Calculations on RbTlAg2Cl6 in R3 with HSE yield a theoretical band gap of 1.83 eV. Calculations on Li3CeBi2 in P-3m1 with HSE yield a theoretical band gap of 0.43 eV. With r²SCAN, we obtain for SrIrAl4 in Pmma an electrons per atom (filled shells, Ir 5d) of 8.3, a band centre from the Fermi level (filled shells, Ir 5d) of -3.42 eV, an electrons per atom (filled shells, Al 3p) of 2.3 and a band centre from the Fermi level (filled shells, Al 3p) of -3.12 eV. With r²SCAN, we obtain for TiTaNi6 in P-6m2 an energy of formation of -0.39 eV/atom. With r²SCAN, we obtain for Y2PSe in Pmmn a mean Bader basin volume (Y) of 15.5 Å³, a mean Bader basin volume (P) of 30.9 Å³ and a mean Bader basin volume (Se) of 31.8 Å³. Calculations on Rb2Zn2AsP in P-6m2 with HSE yield a theoretical band gap of 1.18 eV. Calculations on CaLaIn2 in P4/mmm with r²SCAN yield an electrons per atom (filled shells, La 5d) of 2.2, a band centre from the Fermi level (filled shells, La 5d) of -1.76 eV, an electrons per atom (filled shells, La 4f) of 0.1, a band centre from the Fermi level (filled shells, La 4f) of -0.99 eV, an electrons per atom (filled shells, In 5s) of 1.4 and a band centre from the Fermi level (filled shells, In 5s) of -5.37 eV. With HSE, we obtain for K4SeS in R-3m a theoretical least direct gap of 3.17 eV and a theoretical band gap with spin-orbit coupling of 3.05 eV. With r²SCAN, we obtain for vuagnatite (CaAlSiO4(OH)) a gap slope with pressure of 71.3 meV/GPa, a theoretical gap slope with log volume of -10.3 eV, a theoretical least direct gap slope with log volume of -10.7 eV and a hydrostatic bulk modulus of 144 GPa. With r2SCAN+rVV10, we obtain for CsNaTcO4 in I-4 an energy of formation of -1.77 eV/atom. With r²SCAN, we obtain for Sc3RuPd2Ge3 in Amm2 a mean Bader charge (Sc) of 1.60 e, a mean Bader charge (Ru) of -0.77 e, a mean Bader charge (Pd) of -0.82 e and a mean Bader charge (Ge) of -0.79 e. With r²SCAN, we obtain for CaFeNiAs2 in I-4m2 a volume of 17.4 Å³/atom.